{"compound": "YbCN2", "space_group": "No. 166", "method": "DFT-r2SCAN", "calculated density [g cm⁻³]": 6.25, "decomposition energy ΔE_d (compound minus competing phases) [meV/atom]": -62, "atomization energy per atom [eV per atom]": 5.77}
{"compound": "Er6IrI10", "space_group": "No. 2", "method": "DFT-HSE06", "remark": "4f levels left out", "calculated smallest valence-to-conduction band separation at the same k-point [eV]": 0.54}
{"compound": "Ta36InSi17C18", "space_group": "Cm", "system": "(001) surface", "method": "DFT-r2SCAN", "surface energy σ [J m⁻²]": 2.0}
{"compound": "InAlSbAs", "space_group": "No. 160", "method": "r2SCAN+rVV10", "net magnetic moment μ [μB/atom]": 0.0}